Computed values

formula & space group & functional & result \\
\hline
IrKS2 & R3m, rhombohedral & r²SCAN & hole eff. mass (directional harmonic avg.) 0.997 m_0 \\
In2S2Se & Cc, monoclinic & r²SCAN & atomic volume 28.2 A^3/atom \\